First-principles data

According to DFT-PBEsol, F6MnPt(10-10) surface (R-3) (4.5 Å thick) (remark: not the ground state) has an ionisation energy of 7.08 eV.

At the SOGGA level, F substituting for O (site 1 of 4) in Ba2SrCr2O8 (R3m) (1 in 16) shows a mean density of states in a window of roughly ±0.4 eV centred on E_F of 0.352 states/eV per atom, a spin polarisation of the electronic states near the Fermi level of 98.44 %, a total spin magnetic moment of the cell of 5 Bohr magnetons and a maximum local spin moment of 1.670 Bohr magnetons.

According to DFT-HSE06, CuGeSiTi(100) surface (P4/nmm) (3.6 Å thick) (remark: doubtful) has a work function φ of 4.01 eV.

At the DFT-HSE06 level, the (001) surface of Zr2ZnN (Cmcm) (6.6 Å film) shows a mean density of states in a window of roughly ±0.2 eV centred on E_F of 0.377 states/eV per atom.

According to DFT-PBEsol, magnesium incorporated on the aluminum sublattice in AlNbO4 (aluminum orthoniobate) (P2/c) (substituted fraction x = 1/8) (remark: doubtful: the moment doesn't fit the electron count, so bands are partly filled on this k-mesh) has a total spin magnetic moment of the cell of 0.568 Bohr magnetons and a maximum local spin moment of 0.027 Bohr magnetons.

According to HISS, MgRu2V(110) surface (P4/mmm) (4.2 Å thick) (remark: doubtful: it includes the strain energy of another functional's geometry) has a surface energy per unit area of 2.58 J/m2.

According to optB86b-vdW, Au substituting for Ga (4-fold site) in Sr2ZnGa3Al4 (P-4m2) (1 in 12) has a mean density of states in a window of roughly ±0.4 eV centred on E_F of 0.273 states/eV per atom.

According to PBEsol+DMFT, chromium incorporated on the niobium sublattice in rock-salt niobium(IV) carbide (substituted fraction x = 1/16) has a maximum long-time d-shell magnetic moment in the paramagnetic phase of 1.464 Bohr magnetons and a highest instantaneous on-site magnetic moment of the d electrons of 2.368 Bohr magnetons.

At the DFT-PBEsol level, a neutral Ga interstitial in Mg3Y3CuZnGa (P3) (27-atom cell, from the pure elements) shows an E_form of 0.33 eV.

According to BLYP, Al2AuTi3(010) surface (Cmmm) (17.6 Å thick) (remark: doubtful: it includes the strain energy of another functional's geometry) has a surface energy per unit area of 1.30 J/m2.

According to PET-MAD-S 1.6 (machine-learned potential), Sc5Se4Si (I4/m) has a volume of 20.5 A^3/atom.

At the DFT-PBEsol level, a (001)-oriented surface of YbB12 (ytterbium dodecaboride) (Fm-3m) (3.7 Å thick) shows a surface energy per unit area of 3.82 J/m2.

According to r²SCAN+D3(BJ), a sheet of SnGeS2Se2 (Cm) (4 layers) (remark: doubtful) has an ionisation energy of 5.55 eV.

At the DFT-r2SCAN level, a neutral tin vacancy in Al2SnTe (I-42d) (32-atom simulation cell) shows an average outward displacement of the defect's nearest neighbors of -0.601 Å and a greatest distance moved by any host atom of 0.645 Å.

According to WC, AgSiY(100) surface (Pnma) (14.1 Å thick) (remark: doubtful: it includes the strain energy of another functional's geometry) has a surface energy per unit area of 1.60 J/m2.

According to MACE-MPA-0 (machine-learned potential), Fe2MnPt (I4/mmm) (remark: not the ground state; doubtful: it relaxed to a cell whose proportions differ from the given one's by over 8%; without LO-TO splitting) has a highest optical phonon frequency at Γ of 236 cm^-1.